Relaxed structures from a DFT study of interstitial H near the interface of HfO2/SiO2 on Si0.75Ge0.25(001) strained to Si

They can include metastable forms and reference structures, such as a clean host or a free molecule. Learned potentials proposed many of the starting structures, and made any amorphous part.

A periodic cell (Ge44H9Hf66O260Si200, net moment 1 μB), relaxed in HSE06:
579
Lattice="10.8885 10.8885 0 -10.8885 10.8885 0 1.0626 -0.3853 38.1647" pbc="T T T"
O -2.567 8.127 0.15
O -8.043 13.645 0.1
O 2.845 13.645 0.1
Si -1.409 9.266 0.214
Si -6.842 14.743 0.237
Si 4.046 14.743 0.237
O -2.567 19.016 0.15
Si -1.409 20.153 0.214
Si 1.599 1.741 0.34
Si 2.001 7.06 0.301
Si -6.817 9.388 0.293
Si 4.072 9.387 0.294
Si 1.598 12.629 0.34
Si 2.002 17.949 0.3
Si -3.679 6.98 0.413
Si -3.679 17.869 0.414
Si -1.752 3.56 0.507
Si -3.392 12.684 0.507
Si 7.496 12.683 0.508
Si -1.752 14.45 0.505
Si 0.25 8.138 1.513
Si 0.25 19.025 1.513
Si 3.063 5.499 1.646
Ge -5.298 8.18 1.642
Ge 5.591 8.18 1.644
Ge -8.06 10.941 1.558
Si -2.379 10.932 1.647
Ge 2.828 10.941 1.557
Si 8.51 10.931 1.649
Si -5.212 13.661 1.627
Si 5.675 13.66 1.627
Si 3.063 16.388 1.645
Ge -2.583 5.384 1.746
Ge -2.583 16.272 1.747
Ge 0.066 2.752 1.775
Ge 0.065 13.641 1.773
Si -6.591 12.257 2.946
Si 4.296 12.257 2.946
Ge 1.552 4.21 3.007
Si -1.074 6.783 2.962
Si -9.37 9.521 2.98
Si 1.517 9.523 2.98
Ge -3.873 9.611 2.983
Ge 7.016 9.61 2.985
Ge 1.551 15.099 3.006
Si -1.073 17.671 2.963
Si -3.977 4.093 3.144
Si -6.555 6.8 3.112
Si 4.333 6.799 3.114
Si -3.976 14.981 3.146
Si -1.122 1.287 3.181
Si -1.123 12.176 3.18
Si -2.545 2.713 4.428
Si 0.195 5.505 4.444
Si -7.978 8.198 4.374
Ge -2.482 8.152 4.35
Si 2.91 8.198 4.373
Si -5.278 10.929 4.385
Si 5.609 10.929 4.385
Ge -7.955 13.619 4.362
Si -2.544 13.601 4.43
Ge 2.931 13.62 4.361
Si 0.196 16.392 4.446
Ge -2.481 19.038 4.352
Si -5.243 5.472 4.522
Si -10.63 10.839 4.479
Si 0.257 10.841 4.478
Si -5.242 16.36 4.523
Si -1.161 4.093 5.782
Si 4.258 4.102 5.788
Si -3.849 6.829 5.826
Si 7.041 6.827 5.829
Si 1.563 6.854 5.754
Si -6.606 9.546 5.772
Si -1.148 9.515 5.775
Si 4.28 9.547 5.772
Si -9.297 12.25 5.807
Si -3.914 12.256 5.756
Si 1.586 12.254 5.807
Si 6.974 12.258 5.753
Si -1.159 14.981 5.785
Si 4.255 14.991 5.786
Si 1.565 17.741 5.755
Si -1.147 20.401 5.777
Ge -2.534 10.888 7.136
Ge 8.353 10.889 7.133
Ge 5.61 13.607 7.148
Si 0.208 2.728 7.154
Si -2.485 5.47 7.175
Ge 2.901 5.479 7.16
Ge 0.18 8.147 7.175
Si -5.232 8.195 7.168
Si 5.655 8.195 7.166
Si -7.922 10.927 7.176
Si 2.961 10.929 7.171
Ge -5.276 13.605 7.151
Si 0.207 13.619 7.163
Si -2.483 16.356 7.179
Ge 2.901 16.367 7.162
Ge 0.183 19.033 7.177
Si -1.151 1.366 8.516
Ge -3.895 4.12 8.546
Si 1.537 4.099 8.54
Si -6.572 6.816 8.54
Si 4.313 6.819 8.538
Ge 1.563 9.569 8.549
Si -1.153 12.255 8.524
Si -1.168 6.796 8.598
Si -3.882 9.536 8.562
Si 7.001 9.539 8.558
Ge -9.321 9.566 8.55
Si -6.591 12.256 8.594
Si 4.289 12.259 8.587
Ge -3.893 15.006 8.551
Si 1.538 14.993 8.55
Si -1.166 17.683 8.603
Si 2.94 2.792 9.895
Si 0.203 5.439 9.943
Si -5.265 5.471 9.947
Si 5.621 5.472 9.943
Si -2.531 8.184 9.942
Si 8.357 8.189 9.934
Si -5.189 10.915 9.947
Si 0.14 10.892 9.916
Si 5.682 10.915 9.937
Si 11.031 10.893 9.91
Ge 8.361 13.583 9.944
Si 2.942 13.681 9.901
Ge -7.923 8.169 9.96
Ge 2.96 8.173 9.957
Ge -2.527 13.582 9.958
Si 0.205 16.33 9.959
Si 1.549 1.395 11.126
Si 1.545 12.286 11.129
Si -1.188 4.109 11.279
Si 4.295 4.114 11.348
Si -3.908 6.831 11.28
Si 1.557 6.797 11.318
Si 6.974 6.842 11.267
Si 9.689 9.545 11.346
Si -6.512 9.556 11.289
Si 4.361 9.561 11.293
Si -1.185 14.994 11.295
Si 1.562 17.689 11.334
Si -1.198 9.54 11.354
Si -3.873 12.226 11.417
Si 7.004 12.228 11.389
Si 4.302 15.002 11.356
Ge 0.168 2.655 12.543
Ge -7.934 10.992 12.501
Ge 2.934 10.999 12.521
Ge 0.175 13.54 12.562
Ge -2.561 5.474 12.683
Si 2.97 5.536 12.702
Si 0.198 8.168 12.673
Ge 5.68 8.192 12.745
Si 5.668 13.623 12.748
Ge -2.57 16.378 12.669
Si 2.974 16.417 12.716
Si 0.2 19.069 12.675
Ge -5.202 8.188 12.752
Si -2.535 10.85 12.831
Si 8.332 10.861 12.797
Si -5.242 13.622 12.75
Si 1.631 9.571 13.846
Ge 1.56 4.073 13.882
Si -9.249 9.591 13.866
Ge 1.562 14.955 13.902
Si -1.154 6.843 14.069
Si -6.607 12.22 14.068
Si -1.097 12.2 14.089
Si 4.299 12.227 14.053
Si 9.764 12.202 14.059
Si -3.942 15.027 14.12
Si 6.979 14.994 14.148
Si -1.164 17.742 14.062
Si -6.652 6.914 14.19
Si 4.212 6.936 14.177
Ge 7.026 9.522 14.346
Ge -3.856 9.511 14.36
Si 2.633 2.497 15.23
Si 0.013 5.204 15.222
Si 2.669 13.382 15.233
Si -0.003 16.097 15.214
Si 0.543 0.173 15.289
Si -2.191 2.964 15.309
Si -7.637 8.772 15.344
Si 3.234 8.792 15.35
Si -2.237 13.881 15.268
Si 5.818 5.775 15.444
Si -5.839 10.421 15.388
Si 5.044 10.428 15.38
Si -5.043 5.757 15.453
Si -2.631 7.819 15.635
Si 8.24 7.829 15.626
O 1.558 1.374 15.729
O 1.692 12.167 15.713
O -1.087 4.094 15.781
O -1.116 14.993 15.758
O -3.817 6.737 15.902
O 7.049 6.752 15.886
Si 0.19 11.622 16.01
H 0.77 5.812 16.335
H 0.745 16.702 16.333
O 3.054 3.289 16.581
O 0.36 10.122 16.634
O -2.827 13.142 16.606
O 8.149 13.087 16.645
O 3.062 14.194 16.583
O 0.299 21.131 16.693
O 2.528 8.604 16.846
H -5.603 10.849 16.797
H 5.287 10.857 16.787
O 2.472 19.54 16.815
O 5.124 5.384 16.864
O 5.125 16.277 16.869
O -1.972 8.067 17.125
H -0.362 12.433 17.114
O -1.996 18.956 17.119
Si 1.314 9.311 17.674
Si 1.273 20.252 17.667
Si 2.574 3.379 18.119
Si -3.06 13.607 18.136
Si 7.846 13.59 18.15
Si 2.581 14.274 18.122
O -4.459 14.417 18.127
O 6.453 14.41 18.068
O 1.049 3.966 18.224
O -0.864 5.896 18.165
O 1.058 14.872 18.225
O -0.855 16.803 18.167
Si 5.288 4.655 18.286
Si 5.307 15.526 18.277
Si -1.086 7.485 18.361
O 0.361 8.209 18.376
Si -1.103 18.39 18.357
O 0.327 19.141 18.365
O -1.68 3.459 18.636
O -1.686 14.363 18.598
O 2.648 12.794 18.74
O 3.793 4.237 18.785
Si -0.402 4.473 18.803
O -8.932 10.267 18.822
O 1.959 10.264 18.812
O -8.223 12.797 18.754
O 3.816 15.106 18.792
Si -0.405 15.371 18.792
O -3.397 12.354 19.077
O 7.463 12.364 19.104
O -4.946 5.561 19.447
O 5.913 5.592 19.451
Si -8.838 11.641 19.677
Si 2.052 11.635 19.675
O -1.858 7.744 19.791
O -1.874 18.637 19.79
O 0.545 1.252 20.046
O 0.546 12.127 20.046
O -4.233 10.068 20.122
O 6.654 10.065 20.131
O -0.185 4.702 20.375
Si -3.368 11.43 20.39
Si 7.52 11.425 20.403
O -0.197 15.581 20.367
O -1.78 11.131 20.619
O 9.111 11.134 20.613
Si -4.517 5.18 20.963
O -7.978 11.458 21.024
O 2.917 11.458 21.019
Si -4.525 16.077 20.958
Si -0.512 1.019 21.217
O -3.078 4.527 21.25
Si -0.513 11.904 21.218
O -3.084 15.419 21.232
Si -1.696 7.979 21.388
Hf -4.899 8.789 21.447
Si -1.702 18.869 21.387
Hf 5.986 8.789 21.456
O 5.264 15.046 21.593
O -5.628 15.051 21.591
O -4.526 6.652 21.663
O 6.363 6.655 21.669
O 3.231 5.759 21.833
O -0.542 8.94 21.786
O -3.845 12.105 21.769
O 7.051 12.094 21.787
O 3.236 16.647 21.829
O -0.542 19.825 21.781
Hf -1.188 4.453 21.988
O -6.742 8.225 22.043
O 4.142 8.225 22.044
Hf -1.197 15.34 21.984
O -0.868 2.402 22.06
O -0.868 13.29 22.056
O -1.581 6.565 22.231
O -3.048 8.548 22.193
O 7.84 8.551 22.2
O -1.586 17.452 22.226
O 2.838 3.146 22.33
O 1.547 7.705 22.315
O 2.84 14.033 22.326
O 1.551 18.593 22.31
Si 3.872 4.368 22.354
Si 3.874 15.256 22.352
O 0.146 0.272 22.496
Si 3.005 7.188 22.536
O 0.148 11.161 22.498
Si 3.009 18.076 22.532
O -5.476 10.25 22.728
O 5.404 10.252 22.735
Hf -7.768 11.922 22.932
Hf 3.124 11.921 22.93
O 0.376 4.8 23.31
Hf 0.691 9.234 23.297
O 0.373 15.685 23.304
Hf 0.692 20.12 23.292
O -8.3 9.956 23.442
O 2.587 9.958 23.444
Hf -3.323 6.627 23.484
Hf -3.325 17.517 23.487
Hf -4.32 11.736 23.666
Hf 6.567 11.732 23.679
O -6.01 12.818 23.725
O 4.877 12.818 23.73
O 1.572 1.818 23.88
O 1.575 12.706 23.879
O 3.829 4.597 24.009
O -4.43 5.003 23.986
O 3.828 15.485 24.006
O -4.431 15.891 23.987
Hf -0.463 1.539 24.112
O -2.046 4.859 24.107
Hf -0.462 12.429 24.111
O -2.048 15.748 24.103
O 3.338 7.208 24.207
O -5.018 7.601 24.209
O 5.868 7.602 24.21
O -2.494 12.867 24.153
O 8.394 12.866 24.161
O 3.34 18.095 24.203
Hf 1.832 3.827 24.337
Hf -6.45 9.19 24.281
Hf 4.435 9.19 24.288
Hf 1.831 14.716 24.332
O 0.562 7.825 24.825
O 0.563 18.712 24.82
Hf -0.476 6.028 24.889
O -2.173 7.433 24.941
O -0.256 10.609 24.896
O 10.632 10.607 24.895
Hf -0.475 16.916 24.886
O -2.171 18.322 24.941
O -4.677 10.155 25.044
O 6.211 10.151 25.051
Hf 5.03 5.912 25.152
O -7.187 11.217 25.226
O 3.702 11.214 25.23
Hf -3.403 14.49 25.175
Hf 7.486 14.49 25.176
Hf 5.03 16.8 25.15
O 0.105 3.059 25.42
O 0.105 13.949 25.417
O 1.364 5.479 25.616
O 1.365 16.368 25.61
O -4.326 12.563 25.676
O 6.561 12.561 25.683
Hf -6.363 13.07 25.861
Hf 4.524 13.071 25.864
O 2.701 13.891 26.049
O 2.703 3.002 26.051
O -5.316 14.89 26.093
O 5.572 14.891 26.092
Hf 2.146 7.311 26.173
O -7.19 8.77 26.18
O 3.698 8.769 26.187
Hf 2.146 18.199 26.168
O -4.201 6.262 26.49
O 6.688 6.262 26.489
O 3.743 6.02 26.67
O -2.287 9.759 26.677
O 8.601 9.76 26.679
O 3.743 16.909 26.668
O -1.113 5.991 26.765
O -1.11 16.879 26.763
Hf -2.597 7.573 26.941
Hf 8.293 7.572 26.941
Hf 10.52 10.421 26.949
Hf -4.07 10.639 26.905
Hf 6.819 10.637 26.911
O 1.45 0.766 27.018
O 1.273 9.115 27.035
Hf -0.369 10.421 26.95
O 1.449 11.655 27.019
O 1.273 20.003 27.032
O -2.914 3.747 27.07
Hf -7.876 10.464 27.069
Hf 3.012 10.464 27.073
O -2.913 14.635 27.069
O -0.967 1.449 27.203
O -0.967 12.338 27.201
Hf 0.929 2.704 27.319
Hf 0.929 13.593 27.318
O -6.204 11.782 27.504
O 4.682 11.784 27.508
O -4.394 8.821 27.718
O 6.497 8.818 27.721
Hf -4.387 4.913 28.058
Hf -4.386 15.8 28.057
O 1.932 6.893 28.228
O -0.922 7.926 28.18
O 1.931 17.781 28.224
O -0.921 18.814 28.178
O -3.637 12.022 28.335
O 7.252 12.022 28.339
O -0.511 3.907 28.36
O -0.511 14.795 28.359
O 2.233 3.777 28.48
Hf -2.024 13.379 28.538
Hf 8.864 13.379 28.539
O 2.234 14.665 28.478
O -5.989 14.565 28.632
O 4.9 14.565 28.632
Hf 3.371 5.461 28.654
O -2.872 6.167 28.706
Hf 3.37 16.35 28.652
O -2.87 17.055 28.704
Hf -0.94 5.851 28.906
Hf -0.938 16.739 28.904
O -5.68 6.393 29.005
O 5.21 6.391 29.006
O -8.122 9.708 29.031
O 2.764 9.709 29.036
O -0.275 10.32 29.029
O 10.615 10.319 29.029
Hf 0.823 8.502 29.137
Hf 0.825 19.39 29.135
Hf -5.301 12.762 29.36
Hf 5.587 12.764 29.36
O 0.913 1.86 29.52
Hf -5.127 8.331 29.549
O 0.913 12.749 29.52
Hf 5.763 8.328 29.551
O -3.598 14.345 29.568
O 7.29 14.346 29.569
O -5.492 10.48 29.809
O 5.397 10.478 29.807
O -7.166 12.389 30.055
O 3.723 12.389 30.058
O 0.167 6.928 30.271
O 0.168 17.817 30.27
Hf 2.349 2.962 30.362
O -1.631 12.748 30.426
O 9.258 12.748 30.426
Hf 2.349 13.851 30.361
O 2.885 5.097 30.536
O -3.516 8.212 30.533
O 7.374 8.21 30.535
O 2.885 15.986 30.535
Hf -7.288 10.359 30.682
Hf 3.604 10.359 30.683
Hf -0.003 11.365 30.742
Hf 10.886 11.364 30.741
O -1.351 4.635 30.916
O -1.351 15.524 30.915
O 0.893 9.348 31.044
O 0.898 20.237 31.042
O -6.48 8.477 31.056
O 4.409 8.476 31.057
O -5.039 13.373 31.403
O 5.85 13.372 31.404
Hf -2.966 14.118 31.558
Hf 7.922 14.117 31.558
O 1.941 0.836 31.76
O 1.059 3.675 31.825
O 1.94 11.723 31.76
O 1.06 14.564 31.825
Si -0.31 4.482 32.13
Si -3.179 8.401 32.099
Si 7.711 8.4 32.1
Si -0.309 15.371 32.129
O 3.507 3.378 32.22
O -3.819 4.912 32.245
O 3.507 14.267 32.219
O -3.819 15.8 32.245
Hf 0.267 7.854 32.302
Hf 0.269 18.743 32.302
O 2.395 7.203 32.42
O -1.721 7.837 32.356
O -1.013 10.977 32.438
O 9.876 10.976 32.437
O 2.395 18.092 32.419
O -1.719 18.726 32.356
O -3.425 9.943 32.484
O 7.464 9.943 32.485
Hf 2.513 5.177 32.617
Hf 2.513 16.066 32.617
Si -6.063 13.477 32.672
Si 4.825 13.477 32.672
O 0.349 5.8 32.774
O -3.077 12.586 32.795
O 7.812 12.585 32.795
O 0.35 16.689 32.773
O -4.384 7.581 32.913
O 6.506 7.58 32.914
O -7.679 9.831 32.859
O 3.209 9.83 32.86
O -6.643 11.998 33.037
O 4.245 11.998 33.036
O 4.731 5.944 33.103
Hf -6.835 7.944 33.121
Hf 4.053 7.943 33.123
Si -2.48 11.127 33.088
Si 8.409 11.126 33.088
Si -8.15 11.352 33.149
Si 2.738 11.352 33.149
O 4.73 16.832 33.102
O -1.117 3.573 33.239
O -1.116 14.462 33.239
Si -4.511 5.932 33.251
Si 6.378 5.931 33.252
O -5.465 14.187 34.011
O 5.424 14.186 34.011
O 0.294 8.702 34.096
O 0.294 19.591 34.095
O 1.916 0.774 34.464
O 1.916 11.662 34.465
O 2.44 5.191 34.578
O 2.44 16.08 34.577
O -3.703 5.835 34.664
O -2.626 10.943 34.71
O 8.263 10.943 34.711
O -3.702 16.723 34.664
Si -0.906 3.418 34.898
Si -0.906 14.306 34.897
O 3.418 7.599 34.978
O 3.418 18.488 34.977
O 0.619 2.87 35.241
O 0.62 13.759 35.241
O -1.263 4.892 35.438
O -1.627 7.447 35.41
O -2.092 13.372 35.429
O 8.796 13.372 35.43
O -1.262 15.781 35.438
O -1.626 18.336 35.41
O 3.484 2.517 35.494
Si -0.133 8.122 35.529
O 3.484 13.405 35.494
Si -5.781 13.664 35.538
Si 5.108 13.663 35.538
Si -0.132 19.01 35.529
Si 1.953 1.941 35.598
Si -2.404 6.046 35.626
Si 2.442 6.439 35.6
Si 1.953 12.829 35.598
Si -2.403 16.934 35.627
Si 2.443 17.327 35.599
Si -3.084 12.114 35.722
Si 7.805 12.113 35.722
O -4.694 12.441 35.664
O 6.195 12.44 35.664
O 0.937 6.967 35.882
O 0.938 17.856 35.882
O -0.076 9.189 36.783
O 5.439 14.65 36.795
O -5.449 14.65 36.795
O -0.076 20.077 36.783
O 1.867 1.241 37.054
O 2.843 5.866 37.071
O -3.023 5.979 37.123
O 1.867 12.13 37.054
O 2.845 16.755 37.069
O -3.022 16.867 37.124
O -2.778 11.655 37.229
O 8.111 11.654 37.23
H -5.106 9.578 37.251
H 5.784 9.577 37.252
H -0.2 3.613 37.352
H -0.2 14.503 37.351
O -6.868 7.907 37.986
O 4.022 7.906 37.986
